Simulation summary

Si2GeN4(010) surface [No. 11], 7.4 Å thick by HSE06@PBE -> valence band maximum below the vacuum level 6.65 eV
ordered MgSn0.25Si0.75N2 [No. 5], neutral Mg(Si) (site 2 of 2), vs. pure elements, 32 atoms/cell by PBE -> defect formation energy 4.92 eV